Crystal; Symmetry; Theory; Remark; Result
monoclinic La6Rh2O; P2_1/c; DFT (r2SCAN); -; "electrons per atom (filled shells, O 2p) 4.8; band centre from the Fermi level (filled shells, O 2p) -4.95 eV"
cubic K2Mg2Be3F12; P2_13; DFT (r2SCAN); -; distance to the next valence band 0.00 eV
tetragonal MgPt5Ge; P4/mmm; DFT (r2SCAN); -; "wavelength (dip in reflectance) 610 nm; reflectance (dip in reflectance) 59 %"
BaMg10Au2; Fmmm; DFT (r2SCAN); metallic, and in good metals electrons carry most of the heat; "bulk over shear modulus 2.48; longitudinal sound speed 3.93 km/s; transverse sound speed 2.01 km/s; mean sound speed 2.25 km/s; Debye temperature 235 K; minimum lattice thermal conductivity 0.54 W/(m K)"
orthorhombic CeAu4Si2; Cmmm; DFT (r2SCAN); -; "mean Bader basin volume (Ce) 19.9 Å³; mean Bader basin volume (Au) 20.8 Å³; mean Bader basin volume (Si) 14.2 Å³"
triclinic FrAm(SeO4)2; P-1; DFT (r2SCAN); -; magnetisation 0.29 T
tetragonal La2MgP2; P4/mbm; DFT (r2SCAN); -; states at the Fermi level 0.12 per eV per atom
tetragonal BaPtCuSb2; P4/nmm; DFT (r2SCAN); -; "mean Bader basin volume (Ba) 25.7 Å³; mean Bader basin volume (Pt) 25.6 Å³; mean Bader basin volume (Cu) 17.1 Å³; mean Bader basin volume (Sb) 26.0 Å³"
rhombohedral vanadium(IV) sulfide; R-3m; r²SCAN+rVV10; -; "electrons per atom (filled shells, V 3d) 3.7; band centre from the Fermi level (filled shells, V 3d) -2.98 eV; electrons per atom (filled shells, S 3p) 4.4; band centre from the Fermi level (filled shells, S 3p) -3.50 eV"
monoclinic Y4PtAsS2; P2/m; DFT (r2SCAN); -; "reflectance (450 nm) 29 %; reflectance (550 nm) 30 %; reflectance (633 nm) 22 %; reflectance (650 nm) 21 %"
orthorhombic La3Ni2Si2; Immm; DFT (r2SCAN); -; "states at the Fermi level per eV per atom of its element (La 5d) 0.78; states at the Fermi level per eV per atom of its element (La 4f) 0.077; states at the Fermi level per eV per atom of its element (Ni 3d) 0.63; states at the Fermi level per eV per atom of its element (Si 3p) 0.54"
tetragonal YZrSb; I4/mmm; r²SCAN+rVV10; -; net spin moment (with spin-orbit coupling) 0.20 μB per formula unit
orthorhombic Na2ZnPo2; Ibam; hybrid DFT (HSE06); -; "theoretical least direct gap 1.58 eV; theoretical band gap with spin-orbit coupling 0.77 eV; theoretical least direct gap with spin-orbit coupling 0.77 eV"
tetragonal ZnGaAl6; P4/mmm; DFT (r2SCAN); -; "interband ε2 (3 eV) 7.2; interband ε2 (5 eV) 1.3"
monoclinic C10H14ClN5O4; P2_1/m; r²SCAN+rVV10; -; "mean Bader basin volume (C) 8.1 Å³; mean Bader basin volume (H) 4.3 Å³; mean Bader basin volume (O) 17.2 Å³; mean Bader basin volume (N) 12.7 Å³; mean Bader basin volume (Cl) 35.1 Å³"
LaYTe3; Cmcm; r²SCAN+rVV10; -; "elastic constant (C11) 95.5 GPa; elastic constant (C12) 35.3 GPa; elastic constant (C13) 33.6 GPa; elastic constant (C22) 72.5 GPa; elastic constant (C23) 40.9 GPa; elastic constant (C33) 89.3 GPa"